BEEF-vdW on rescaled rev-vdW-DF2 geometries gives subsurface interstitial S under the Al/Sc-terminated Al3Sc(111) surface (1.1 S atoms/nm², most stable site 2.15 to 4.3 Å deep) (remark: the same calculation in rev-vdW-DF2 missed its lab check on pure metals; metastable, as a structure with a displaced host atom lies over 1 eV lower) an absorption energy (S taken from gaseous H2S minus H2, negative if exothermic) of 1.63 eV and an energy relative to S on the surface of 3.77 eV. RPBE on rescaled rev-vdW-DF2 geometries predicts that Si-terminated tetragonal MoSi2(112) with subsurface interstitial H (1.2 H atoms/nm², lowest-energy site within 2.15 Å below the surface) (remark: the same calculation in rev-vdW-DF2 missed its lab check on pure metals) has an absorption energy (H taken from gaseous ½ H2, negative if exothermic) of 0.82 eV and an energy relative to H on the surface of 1.30 eV. rev-vdW-DF2 predicts that subsurface N_i in Cu(100) (1.7 N atoms/nm², lowest-energy site within 2.15 Å below the surface) (remark: this method missed its lab check on pure metals) has an absorption energy (N taken from gaseous NH3 minus 3/2 H2, negative if exothermic) of 3.05 eV and an energy relative to N on the surface of 1.72 eV. rev-vdW-DF2 gives an interstitial Cl atom in the subsurface layers of the Al/Ir-terminated IrAl(110) slab (2.0 chlorine atoms per nm², in the most stable of the sites lying 2.15 to 4.3 Å under the surface) (remark: this method missed its lab check on pure metals; a whole plane shifted sideways, so it may depend on the slab's size) an absorption energy (Cl taken from gaseous HCl minus ½ H2, negative if exothermic) of 7.61 eV and an energy relative to Cl on the surface of 8.59 eV. RPBE on rescaled rev-vdW-DF2 geometries predicts that subsurface N_i in Mo(110) (1.8 nitrogen atoms per nm², in the most stable of the sites lying 2.15 to 4.3 Å under the surface) (remark: the same calculation in rev-vdW-DF2 missed its lab check on pure metals) has an absorption energy (N taken from gaseous NH3 minus 3/2 H2, negative if exothermic) of 1.64 eV and an energy relative to N on the surface of 2.27 eV. r2SCAN+rVV10 on rescaled rev-vdW-DF2 geometries predicts that subsurface O_i in Rh(110) (1.6 O atoms/nm², lowest-energy site within 2.15 Å below the surface) (remark: the same calculation in rev-vdW-DF2 missed its lab check on pure metals) has an absorption energy (O taken from gaseous H2O minus H2, negative if exothermic) of 3.22 eV and an energy relative to O on the surface of 3.08 eV. RPBE on rescaled rev-vdW-DF2 geometries predicts that subsurface interstitial H under the Ru(0001) surface (1.7 H atoms/nm², most stable site up to 2.15 Å deep) (remark: the same calculation in rev-vdW-DF2 missed its lab check on pure metals) has an absorption energy (H taken from gaseous ½ H2, negative if exothermic) of 0.54 eV and an energy relative to H on the surface of 1.01 eV. r2SCAN+rVV10 on rescaled rev-vdW-DF2 geometries gives an interstitial P atom in the subsurface layers of the Ni/Si-terminated NiSi(111) slab (axes b < a < c, 1.3 P atoms/nm², most stable site up to 2.15 Å deep) (remark: the same calculation in rev-vdW-DF2 missed its lab check on pure metals; metastable, as a structure with a displaced host atom lies over 1 eV lower) an absorption energy (P taken from gaseous PH3 minus 3/2 H2, negative if exothermic) of 2.30 eV and an energy relative to P on the surface of 3.60 eV.